Calculated properties

Crystal  Space group  Case  Functional  Result
Ca6PtO8  #225  S_O (6-fold site), 1 in 32  r2SCAN-L  calculated largest gap near EF 2.011 eV; calculated gap between the highest occupied and lowest unoccupied levels 2.011 eV
TiTaNb2C3  R3m  -  PET-OMat-S (machine-learned potential)  formation energy -0.63 eV per atom